First-principles data

formula  case  method  remark  integrated spin magnetization in the atom's Voronoi volume [electrons]  s-projected spin magnetization within the atom's PAW sphere [electrons]  N_d↑ − N_d↓ in the atom's PAW sphere [electrons]
ferroelectric orthorhombic hafnium dioxide  substitutional Ti impurity at the Hf site paired with a vacancy on the O sublattice, charge -1, spin 1/2, on the O site with 4 Hf at a mean 2.18 Å, about C1 symmetry, nucleus: Hf with 6 O at 2.05 to 2.22 Å, 3.35 Å from the atom with the most spin, mean of 2 alike  HSE  the electron may be partly the host's own  -0.014  -0.001  -0.007